Computed values

Task: estimate the transition-state theory on r2SCAN+rVV10 result for RuO4 adsorbed on a full inhibitor layer of butyltrihydroxysilane (bound by Si(nBu)(OH)3 + NH2* → SiC4H11O3* + NH3; 3.4 per nm²) on amorphous Si$_{3}$N$_{4}$ with surface densities of 4.3 NH$_{2}$ and 4.3 NH per nm² (slab cell with a surface area of 1.16 nm²) (remark: not checked against measurements; one patch of a glass that a learned potential made; the slab has a lower form; with estimated vibrations).
Answer: Arrhenius activation energy of molecular desorption at 250 °C 0.33 eV, log10 of the prefactor of molecular desorption in s⁻¹ at 250 °C 15.4, log10 of the molecular desorption rate constant in s⁻¹ at 150 °C 11.5, log10 of the molecular desorption rate constant in s⁻¹ at 250 °C 12.2 and log10 of the molecular desorption rate constant in s⁻¹ at 350 °C 12.7

Task: estimate the transition-state theory on ωB97M-V//r2SCAN+rVV10 result for MoO2Br2 adsorbed on amorphous HfO2 with 6.7 OH per nm² (1.19 nm² cell) (remark: not checked against measurements; one patch of a glass that a learned potential made).
Answer: Arrhenius activation energy of molecular desorption at 250 °C 1.93 eV, log10 of the molecular desorption rate constant in s⁻¹ at 150 °C -4.6, log10 of the molecular desorption rate constant in s⁻¹ at 250 °C -0.2, log10 of the molecular desorption rate constant in s⁻¹ at 350 °C 2.7 and log10 of the molecular desorption rate constant in s⁻¹ at 450 °C 4.9

Task: estimate the transition-state theory on rev-vdW-DF2//r2SCAN+rVV10 result for RuO4 adsorbed on a full inhibitor layer of butanal (bound by butanal → C4H7O* + ½ H2; 3.8 per nm²), less one molecule per cell, on clean Ru(0001) (slab cell with a surface area of 1.57 nm²) (remark: not checked against measurements; its electronic state is in doubt; with estimated vibrations).
Answer: Arrhenius activation energy of molecular desorption at 250 °C 3.70 eV, log10 of the molecular desorption rate constant in s⁻¹ at 150 °C -26.4, log10 of the molecular desorption rate constant in s⁻¹ at 250 °C -17.9 and log10 of the molecular desorption rate constant in s⁻¹ at 350 °C -12.2

Task: estimate the transition-state theory on rev-vdW-DF2//r2SCAN+rVV10 result for (diisopropylamino)silane adsorbed on amorphous SiO$_{2}$ surface with an OH density of 4.1 nm⁻² (slab cell with a surface area of 1.45 nm²) (remark: not checked against measurements; one patch of a glass that a learned potential made; the reference surface relaxed to a lower form; the slab has a lower form).
Answer: Arrhenius activation energy of molecular desorption at 250 °C 0.98 eV, log10 of the molecular desorption rate constant in s⁻¹ at 150 °C 7.8, log10 of the molecular desorption rate constant in s⁻¹ at 250 °C 10.0, log10 of the molecular desorption rate constant in s⁻¹ at 350 °C 11.5 and log10 of the molecular desorption rate constant in s⁻¹ at 450 °C 12.6

Q: What does transition-state theory on ωB97M-V//r2SCAN+rVV10 give for trimethylgallium adsorbed on a full inhibitor layer of aniline (bound by aniline + OH* → C6H6N* + H2O; 4.5 per nm²), less one molecule per cell, on amorphous Al$_{2}$O$_{3}$ surface with an OH density of 7.2 nm⁻² (slab cell with a surface area of 1.11 nm²) (remark: not checked against measurements; one patch of a glass that a learned potential made; the slab has a lower form; with estimated vibrations)?
A: The Arrhenius activation energy of molecular desorption at 250 °C is 0.91 eV, the log10 of the molecular desorption rate constant in s⁻¹ at 150 °C is 5.2, the log10 of the molecular desorption rate constant in s⁻¹ at 250 °C is 7.3 and the log10 of the molecular desorption rate constant in s⁻¹ at 350 °C is 8.7.

Q: What does transition-state theory on HSE06-D3(BJ)//r2SCAN+rVV10 give for tetrakis(dimethylamido)hafnium adsorbed on a full inhibitor layer of butanal (bound by butanal + H* → C4H9O*; 3.0 per nm²) on hydroxylated m-ZrO$_{2}$($\bar{1}$11), bridging OH coverage 4.5 nm⁻² (slab cell with a surface area of 1.33 nm²) (remark: not checked against measurements; with estimated vibrations)?
A: The Arrhenius activation energy of molecular desorption at 250 °C is 0.74 eV, the log10 of the molecular desorption rate constant in s⁻¹ at 150 °C is 10.2, the log10 of the molecular desorption rate constant in s⁻¹ at 250 °C is 11.9 and the log10 of the molecular desorption rate constant in s⁻¹ at 350 °C is 13.1.

Task: estimate the transition-state theory on optB88-vdW//r2SCAN+rVV10 result for MoCl5 adsorbed on a full inhibitor layer of acetylacetone (enol) (bound by Hacac + OH* → C5H7O2* + H2O; 2.0 per nm²) on amorphous TiO$_{2}$ surface with an OH density of 4.1 nm⁻² (slab cell with a surface area of 1.46 nm²) (remark: not checked against measurements; one patch of a glass that a learned potential made; with estimated vibrations).
Answer: Arrhenius activation energy of molecular desorption at 400 °C 0.95 eV, log10 of the molecular desorption rate constant in s⁻¹ at 250 °C 7.4, log10 of the molecular desorption rate constant in s⁻¹ at 400 °C 9.4 and log10 of the molecular desorption rate constant in s⁻¹ at 550 °C 10.7

Q: What does transition-state theory on rev-vdW-DF2//r2SCAN+rVV10 give for tetrakis(dimethylamido)hafnium adsorbed on a full inhibitor layer of pyridine (bound by pyridine → C5H4N* + ½ H2; 4.7 per nm²), less one molecule per cell, on clean W(110) (slab cell with a surface area of 1.48 nm²) (remark: not checked against measurements; with estimated vibrations)?
A: The Arrhenius activation energy of molecular desorption at 250 °C is 0.80 eV, the log10 of the molecular desorption rate constant in s⁻¹ at 150 °C is 9.6, the log10 of the molecular desorption rate constant in s⁻¹ at 250 °C is 11.4 and the log10 of the molecular desorption rate constant in s⁻¹ at 350 °C is 12.6.

Task: estimate the transition-state theory on optB88-vdW//r2SCAN+rVV10 result for 1-octanethiol adsorbed on clean Mo(110) (slab cell with a surface area of 1.54 nm²) (remark: not checked against measurements).
Answer: Arrhenius activation energy of molecular desorption at 250 °C 2.31 eV, log10 of the molecular desorption rate constant in s⁻¹ at 150 °C -7.7, log10 of the molecular desorption rate constant in s⁻¹ at 250 °C -2.4, log10 of the molecular desorption rate constant in s⁻¹ at 350 °C 1.1 and log10 of the molecular desorption rate constant in s⁻¹ at 450 °C 3.7

Task: estimate the transition-state theory on r2SCAN+rVV10 result for MoO2Cl2 adsorbed on a full inhibitor layer of pyrrole (bound by pyrrole → C4H4N* + ½ H2; 3.9 per nm²) on bare (100) face of TiN (slab cell with a surface area of 1.78 nm²) (remark: not checked against measurements; the inhibitors move aside, over an unknown barrier; with estimated vibrations).
Answer: Arrhenius activation energy of molecular desorption at 400 °C 2.33 eV, log10 of the prefactor of molecular desorption in s⁻¹ at 400 °C 19.1, log10 of the molecular desorption rate constant in s⁻¹ at 250 °C -3.4, log10 of the molecular desorption rate constant in s⁻¹ at 400 °C 1.7 and log10 of the molecular desorption rate constant in s⁻¹ at 550 °C 4.8

Task: estimate the transition-state theory on optB88-vdW//r2SCAN+rVV10 result for tetrakis(dimethylamido)hafnium adsorbed on a full inhibitor layer of 1,3-dimethylimidazol-2-ylidene (bound by IMe → C5H7N2* + ½ H2; 3.4 per nm²), less one molecule per cell, on clean Cu(111) (slab cell with a surface area of 1.48 nm²) (remark: not checked against measurements; with estimated vibrations).
Answer: Arrhenius activation energy of molecular desorption at 250 °C 1.10 eV, log10 of the molecular desorption rate constant in s⁻¹ at 150 °C 6.0, log10 of the molecular desorption rate constant in s⁻¹ at 250 °C 8.5 and log10 of the molecular desorption rate constant in s⁻¹ at 350 °C 10.2